* cyclo[CH(O)CH2CHCHCHCHCH2CH]* + O* → cyclo[C(O)CH2CHCHCHCHCH2CH]* + OH* on Cu(111): r²SCAN+rVV10//rev-vdW-DF2 (remark: not checked against measurements) reaction energy E_rxn, non-interacting separate adsorbates -0.96 eV